At the transition-state theory on optB88-vdW//r2SCAN+rVV10 level, the reaction [C7H5O2]* + MoCl5 → Cl* + [C7H5O2]MoCl4* at a full inhibitor layer of benzoic acid (bound by PhCOOH → C7H5O2* + ½ H2; 2.0 per nm²) on pristine W(110) (cell footprint 1.48 nm², gas pressure set to 10 Pa) (remark: not checked against measurements; from a constrained structure, not a true saddle; with estimated vibrations) shows an Arrhenius activation energy at 400 °C, relative to the adsorbed state of 0.57 eV, a log10 of the forward rate constant from the adsorbed state (s⁻¹) at 400 °C of 8.9, a log10 k_r (reverse reaction, k_r in s⁻¹) at 400 °C of 8.8 and a log10(forward TOF / s⁻¹) at 400 °C, without the back reaction of 4.1.
According to rev-vdW-DF2//r2SCAN+rVV10, the reaction Si-H* + MoF6 → Si-MoF5* + HF on (0001) face of 4H-SiC with a single hydrogen atom on every outermost silicon (0.98 nm² supercell) (remark: r2SCAN+rVV10 missed its lab check on barriers; its electronic state is in doubt; on the hexagonally stacked one of this polytype's two terraces) has a transition-state energy relative to the separated reactants of 2.28 eV.
At the r2SCAN+rVV10 level, tetrakis(dimethylamido)hafnium adsorbed on a full inhibitor layer of aniline (bound by aniline → aniline*; 1.3 per nm²), less one molecule per cell, on pristine Ir(111) (1.59 nm² supercell) shows a closest Hf···Ir contact, Hf of the molecule to Ir of the surface of 2.84 Å, a height of the precursor Hf atom above the topmost heavy atom of the undisturbed layer of 0.3 Å and a total Bader charge of the adsorbed molecule of 0.36 e.
According to rev-vdW-DF2//r2SCAN+rVV10, (2,4-dimethylpentadienyl)(ethylcyclopentadienyl)ruthenium adsorbed on a full inhibitor layer of acetic acid (bound by AcOH → C2H3O2* + ½ H2; 6.7 per nm²) on bare Cu(111) (1.48 nm² cell) (remark: not checked against measurements) has an adsorption energy of the intact molecule, negative when bound of -0.38 eV.
According to transition-state theory on r2SCAN+rVV10, H2 adsorbed on AlN(0001), with NH2 on three in four of the top Al atoms and NH3 on the rest, carrying the product of Mo(PhEt)2 → Mo(PhEt)* + PhEt (1.00 nm² supercell) (remark: not checked against measurements; its electronic state is in doubt; the polar slab has an unscreened field; the precursor's own reaction is doubtful) has a base-10 logarithm of the Arrhenius A factor for non-dissociative desorption in s⁻¹ at 250 °C of 12.0, a lg(k_des/s⁻¹), molecular desorption, T = 150 °C of 12.2, a lg(k_des/s⁻¹), molecular desorption, T = 250 °C of 12.2, a lg(k_des/s⁻¹), molecular desorption, T = 350 °C of 12.1 and a lg(k_des/s⁻¹), molecular desorption, T = 450 °C of 12.1.
At the transition-state theory on rev-vdW-DF2//r2SCAN+rVV10 level, tricarbonyl(trimethylenemethane)ruthenium adsorbed on a full inhibitor layer of isopropanol (bound by iPrOH → C3H7O* + ½ H2; 5.0 per nm²) on pristine TiN(100) (cell footprint 1.78 nm², gas pressure set to 10 Pa) (remark: not checked against measurements; its electronic state is in doubt; with estimated vibrations) shows a log10(equilibrium coverage) of the molecularly adsorbed species at 250 °C, as a fraction of sites and with reactions neglected of -10.8.
At the r2SCAN+rVV10 level, the reaction N-H* + Hf(NMe2)4 → N-Hf(NMe2)3* + HNMe2 (Hf(NMe2)4 = tetrakis(dimethylamido)hafnium) at a full inhibitor layer of (dimethylamino)trimethylsilane (bound by SiMe3(NMe2) + H* → SiC3H9* + C2H7N; 2.5 per nm²), less one molecule per cell, on amorphous Si2N2O surface terminated with 1.7 NH2, 3.4 OH and 3.4 NH groups per nm² (1.18 nm² supercell) (remark: not checked against measurements; its edge-sharing tetrahedra may be unusually reactive; one patch of a glass that a learned potential made; the slab has a lower form) shows a transition-state energy relative to the separated reactants of 0.39 eV, an activation barrier from the adsorbed state of 1.23 eV, a ΔE_TS = E_TS(with inhibitor) − E_TS(without inhibitor), best site on each surface of 1.53 eV, an E(adsorbed products) − E(separated reactants) of -0.27 eV and a ΔE_rxn (separated reactants → separated products) of -0.47 eV.
At the optB88-vdW//r2SCAN+rVV10 level, dicarbonyl(cyclopentadienyl)cobalt adsorbed on pristine Co(0001) (0.84 nm² supercell) (remark: not checked against measurements) shows an adsorption energy of the intact molecule, negative when bound of -2.44 eV.
At the transition-state theory on HSE06-D3(BJ)//r2SCAN+rVV10 level, MoCl5 adsorbed on a full inhibitor layer of (dimethylamino)trimethylsilane (bound by SiMe3(NMe2) + H* → SiC3H9* + C2H7N; 3.4 per nm²) on (2×1)-reconstructed Si(100) with each dimer capped by one OH and one H (OH groups all on the same side of the row) (1.18 nm² supercell) (remark: not checked against measurements; its electronic state is in doubt; with estimated vibrations) shows an Arrhenius E_a for molecular desorption at 400 °C of 0.48 eV, a lg(k_des/s⁻¹), molecular desorption, T = 250 °C of 11.9 and a lg(k_des/s⁻¹), molecular desorption, T = 400 °C of 13.0.
At the optB88-vdW//r2SCAN+rVV10 level, the reaction SiMe3(NEt2) → SiMe3* + NEt2* (with one of the surface's OH pulled off it and onto the Si, so that the unit has no bond to the surface; SiMe3(NEt2) = (diethylamino)trimethylsilane) on a-HfO2 with an OH site density of 6.7 sites/nm² (1.19 nm² supercell) (remark: not checked against measurements; a product has no bond to the surface, and might desorb; one patch of a glass that a learned potential made) shows an E(adsorbed products) − E(separated reactants) of -0.68 eV.
According to rev-vdW-DF2//r2SCAN+rVV10, the reaction Ru(chd)(CO)2* + H2 → RuH(CO)2(chd·H)* (and then RuC8H10O2 leaves to the gas) on β-Si3N4(0001) with 6.0 OH and 6.0 NH per nm², carrying the product of Ru(chd)(CO)3 → Ru(chd)(CO)2* + CO (1.50 nm² supercell) (remark: not checked against measurements; a higher saddle may lie on the way; a lower path may exist; an unconfirmed saddle; the reference surface relaxed to a lower form; the saddle may be that of another motion; the slab has a lower form) has a transition-state energy relative to the separated reactants of 0.78 eV.
According to transition-state theory on r2SCAN+rVV10, the reaction Ru(tmm)(CO)3 → Ru(tmm)(CO)2* + CO* (Ru(tmm)(CO)3 = tricarbonyl(trimethylenemethane)ruthenium) at a full inhibitor layer of pyridine (bound by pyridine → C5H4N* + ½ H2; 4.2 per nm²), less one molecule per cell, on pristine Pt(111) (cell footprint 1.67 nm², gas pressure set to 10 Pa) (remark: not checked against measurements; from a constrained structure, not a true saddle; the inhibitors move aside, over an unknown barrier; the top may be a constrained point on the way into the layer; with estimated vibrations) has an Arrhenius activation energy at 250 °C, relative to the adsorbed state of 0.38 eV, a log10(A / s⁻¹) for the reaction from the adsorbed state at 250 °C of 12.1, a log10 of the forward rate constant from the adsorbed state (s⁻¹) at 250 °C of 8.4, a log10 k_r (reverse reaction, k_r in s⁻¹) at 250 °C of -0.1 and a log10(forward TOF / s⁻¹) at 250 °C, without the back reaction of -0.2.
At the transition-state theory on optB88-vdW//r2SCAN+rVV10 level, the reaction Mo(NMe2)4 → Mo(NMe2)3* + NMe2* (Mo(NMe2)4 = tetrakis(dimethylamido)molybdenum) on amorphous WO3 with 4.1 OH per nm² (a model of tungsten's native oxide) (1.46 nm² cell, gas at 10 Pa) (remark: r2SCAN+rVV10 missed its lab check on sticking probabilities; from a constrained structure, not a true saddle; its electronic state is in doubt; one patch of a glass that a learned potential made; with estimated vibrations) shows a log10 of the forward rate constant from the adsorbed state (s⁻¹) at 250 °C of 10.2.
At the transition-state theory on optB88-vdW//r2SCAN+rVV10 level, the reaction MoO2Cl2 → MoO2Cl* + Cl* at a full inhibitor layer of bis(dimethylamino)dimethylsilane (bound by SiMe2(NMe2)2 → SiC4H12N* + C2H6N*; 1.3 per nm²) on bare cubic TaN(100), distorted (1.54 nm² cell, gas at 10 Pa) (remark: not checked against measurements; from a constrained structure, not a true saddle; its electronic state is in doubt; the ideal slab's distortion is peculiar to this cell; with estimated vibrations) shows a log10 k_r (reverse reaction, k_r in s⁻¹) at 400 °C of 8.4 and a log10 of the probability of reaction per gas-surface collision at 400 °C of 0.0.
At the optB88-vdW//r2SCAN+rVV10 level, the reaction [C5H14NSi]* + TiBr4 → Br* + [C5H14NSi]TiBr3* at a full inhibitor layer of (dimethylamino)trimethylsilane (bound by SiMe3(NMe2) → SiC5H14N* + ½ H2; 1.9 per nm²) on pristine Ru(0001) (1.57 nm² supercell) (remark: not checked against measurements; from a constrained structure, not a true saddle; the top may be a constrained point on the way into the layer) shows a transition-state energy relative to the separated reactants of -0.81 eV.
According to r2SCAN+rVV10, the reaction C-H* + RuO4 → C-(RuO4·H)* on OCH3-covered SiO2(101) in the α-cristobalite phase with an areal density of 4.9 OCH3/nm² (1.63 nm² supercell) has a H–O separation at the saddle point for the bond that forms of 1.17 Å, an O–C separation at the saddle point for the bond that forms of 2.46 Å, a d_TS(C–H) of the bond cleaved in the reaction of 1.40 Å, a lower bound on the magnitude of the imaginary vibrational frequency at the transition state of 786 cm^-1 and a zero-point correction to the TS energy referenced to the separated reactants of -0.10 eV.
At the transition-state theory on r2SCAN+rVV10 level, the reaction O-H* + WCl5 → O-WCl4* + HCl at a full inhibitor layer of acetylacetone (enol) (bound by Hacac + OH* → C5H7O2* + H2O; 3.6 per nm²), less one molecule per cell, on a-Al2O3 with an OH site density of 7.2 sites/nm² (cell footprint 1.11 nm², gas pressure set to 10 Pa) (remark: not checked against measurements; from a constrained structure, not a true saddle; one patch of a glass that a learned potential made; the slab has a lower form; the top may be a constrained point on the way into the layer; with estimated vibrations) shows a log10 of the probability of reaction per gas-surface collision at 400 °C of -0.4.
According to optB88-vdW//r2SCAN+rVV10, the reaction [C5H14NSi]* + Ru(EtCp)2 → EtCp* + [C5H14NSi]Ru(EtCp)* (Ru(EtCp)2 = bis(ethylcyclopentadienyl)ruthenium) at a full inhibitor layer of (dimethylamino)trimethylsilane (bound by SiMe3(NMe2) → SiC5H14N* + ½ H2; 2.0 per nm²) on pristine Rh(111) (0.99 nm² supercell) (remark: not checked against measurements; crowded by its periodic images; from a constrained structure, not a true saddle; its electronic state is in doubt; r2SCAN+rVV10's magnetism here may be an artefact) has an activation barrier from the adsorbed state of 6.16 eV.
At the transition-state theory on HSE06-D3(BJ)//r2SCAN+rVV10 level, the reaction Mo(cht)(CO)3 → Mo(cht)(CO)2* + CO (Mo(cht)(CO)3 = tricarbonyl(cycloheptatriene)molybdenum) on hydroxylated monoclinic ZrO2(-111) facet bearing 4.5 bridging OH groups per square nanometer (cell footprint 1.33 nm², gas pressure set to 10 Pa) (remark: r2SCAN+rVV10 missed its lab check on sticking probabilities; a lower, reacted state exists; the saddle may be that of another motion; with estimated vibrations) shows a log10 k_r (reverse reaction, k_r in s⁻¹) at 250 °C of -0.2 and a log10 of the probability of reaction per gas-surface collision at 250 °C of -13.4.
According to transition-state theory on r2SCAN+rVV10, MoCl5 adsorbed on a full inhibitor layer of acetic acid (bound by AcOH + OH* → C2H3O2* + H2O; 3.9 per nm²) on a-Ta2O5 with an OH site density of 4.7 sites/nm² (1.27 nm² supercell) (remark: not checked against measurements; one patch of a glass that a learned potential made; the slab has a lower form; with estimated vibrations) has a base-10 logarithm of the Arrhenius A factor for non-dissociative desorption in s⁻¹ at 400 °C of 17.4.
According to transition-state theory on optB88-vdW//r2SCAN+rVV10 (no better than guessing on published processes), the initial uptake of tricarbonyl(trimethylenemethane)ruthenium with no inhibitor on Mo(110), with half a layer of O in threefold hollows (2×1) versus amorphous SiO2 with 4.1 OH per nm² (precursor at 10 Pa) (remark: r2SCAN+rVV10 missed its lab check on sticking probabilities; first steps on ideal surfaces, not a film's selectivity; one patch of a glass that a learned potential made; the limits are for a further step that takes 1 s or no time; the reference surface relaxed to a lower form; the slab has a lower form; this approach missed its lab check on selectivity; uptake on O-covered Mo is rough) has a lower bound on log10 of the O/Mo-to-SiO2 uptake rate ratio (150 °C) of -1.8, a lower bound on log10 of the O/Mo-to-SiO2 uptake rate ratio (250 °C) of -1.4, a lower bound on log10 of the O/Mo-to-SiO2 uptake rate ratio (350 °C) of -1.1, an upper bound on log10 of the O/Mo-to-SiO2 uptake rate ratio (150 °C) of 3.4, an upper bound on log10 of the O/Mo-to-SiO2 uptake rate ratio (250 °C) of 4.9 and an upper bound on log10 of the O/Mo-to-SiO2 uptake rate ratio (350 °C) of 6.3.
According to HSE06-D3(BJ)//r2SCAN+rVV10, H2 adsorbed on amorphous TiO2 with 4.1 OH per nm² after the reaction O-H* + Mo(PhEt)2 → O-Mo(PhEt)(PhEt·H)* (1.46 nm² supercell) (remark: not checked against measurements; one patch of a glass that a learned potential made; the precursor's own reaction is doubtful) has an adsorption energy of the intact molecule, negative when bound of -0.12 eV.
According to transition-state theory on rev-vdW-DF2//r2SCAN+rVV10, tetrakis(dimethylamido)hafnium adsorbed on a full inhibitor layer of aniline (bound by aniline → C6H6N* + H*; 3.6 per nm²) on pristine Si–Co–Si trilayer-terminated CoSi2(111) (1.10 nm² supercell) (remark: not checked against measurements; with estimated vibrations) has a lg(k_des/s⁻¹), molecular desorption, T = 150 °C of 12.7.
At the HSE06-D3(BJ)//r2SCAN+rVV10 level, a full inhibitor layer of bis(dimethylamino)dimethylsilane (bound by SiMe2(NMe2)2 + H* → SiC4H12N* + C2H7N) on OH-terminated wz-CoO(0001), 5.7 bridge-bonded OH per nm², a model for cobalt's native oxide (surface cell area 1.40 nm², 2.8 molecules nm⁻²) (remark: r2SCAN+rVV10 missed its lab check on layers' densities and losses; this form may be reached only by further steps) shows a mean ΔE_rxn per molecule of -1.19 eV.